Computed values

| compound | space group | theory | result |
|---|---|---|---|
| Y₄ScS₄ | I4/m | r2SCAN | width of hyperbolic range 0.00 eV; mean interband ε2 from 800 to 2500 nm 31 |
| YHf₄Rh₅ | P4/mmm | r2SCAN | volume 18 Å³ per atom |
| Mg₄Zn₃ | P6₃/m | r2SCAN | colour CIELAB (L*) 94; colour CIELAB (a*) 0.00; colour CIELAB (b*) -1; colour CIELAB (C*) 1 |
| Mg₂ZrIr₃ | Cmmm | r2SCAN | states at the Fermi level per eV per atom of its element (Zr 4d) 0.22; states at the Fermi level per eV per atom of its element (Ir 5d) 0.24 |
| C₆H₄AgN₅ | P1̄ | r²SCAN+rVV10 | electron mass (at 14° from the normal to the ab plane) 3.5 m_e; electron mass (at 7° from b) 6.4 m_e; electron mass (at 22° from the normal to the bc plane) 18 m_e |
| Rb₂AgMnS₄ | Fddd | r²SCAN+rVV10 | magnetisation 0.11 T |
| PbS | Cmcm | r²SCAN+rVV10 | hole density of states mass 0.61 m_e; effective density of valence states at 300 K 1.2e+19 per cm³; distance to the next valence band 0.54 eV |
| Na3RhH6 | Pnma | r2SCAN | bulk modulus 30 GPa |